With CCSD(T) with measured sublimation enthalpies, we obtain for the reaction Cu(P(CH3)3)Cp(g) + 15/2 N2O(g) → Cu(s) + P(CH3)3(g) + 5 CO(g) + 15/2 N2(g) + 5/2 H2O(g) a reaction enthalpy at 298 K of -20.02 eV.

Calculations on the reaction Ir(CH2CHCHCH2)Cp(g) + 1/2 CH3CH2OH(g) → Ir(s) + CpH(g) + CH2CHCHCH2(g) + 1/2 CH3CHO(g) with ωB97M-V with measured sublimation enthalpies (remark: this method missed its lab check) yield a reaction enthalpy at 298 K of 0.12 eV.

With ωB97M-V with measured sublimation enthalpies and rev-vdW-DF2's formation energy of the solid, we obtain for the reaction 5 Ti(N(CH3)2)4(g) + 3 SiH4(g) → Ti5Si3(s) + 20 CH3NCH2(g) + 16 H2(g) (remark: this method missed its lab check) a reaction enthalpy at 298 K of 20.01 eV.

With ωB97M-V with measured sublimation enthalpies, we obtain for the reaction W((CH3)3CN)2(N(CH3)2)2(g) + 12 O3(g) → W(s) + 12 CO(g) + 15 H2(g) + 2 N2(g) + 12 O2(g) (remark: this method missed its lab check) a reaction enthalpy at 298 K of -33.79 eV.

With ωB97M-V with measured sublimation enthalpies and rev-vdW-DF2's formation energy of the solid, we obtain for the reaction MoF5(g) + 13 SiHCl3(g) → MoSi2(s) + 27/4 SiCl4(g) + 4 SiCl3F(g) + 1/4 SiF4(g) + 13/2 H2(g) (remark: this method missed its lab check) a reaction enthalpy at 298 K of -8.53 eV.

With ωB97M-V with measured sublimation enthalpies, we obtain for the reaction 3 MoO2Br2(g) + 4 N2H4(g) → Mo(s) + 2 MoOBr3(g) + 4 H2(g) + 4 N2(g) + 4 H2O(g) (remark: this method missed its lab check) a reaction enthalpy at 298 K of -4.98 eV.

Calculations on the reaction Ni(acac)2(g) + 16 H2O(g) → Ni(s) + 10 CO2(g) + 23 H2(g) (acac: acetylacetonate) with ωB97M-V with measured sublimation enthalpies (remark: this method missed its lab check) yield a reaction enthalpy at 298 K of 7.48 eV.

With ωB97M(2) with measured sublimation enthalpies and rev-vdW-DF2's formation energy of the solid, we obtain for the reaction TiCpCl3(g) + 3 SiH4(g) → TiSi2(s) + CpH(g) + SiCl2(g) + 5 H2(g) + HCl(g) (remark: the same calculation in ωB97M-V missed its lab check) a reaction enthalpy at 298 K of 2.40 eV.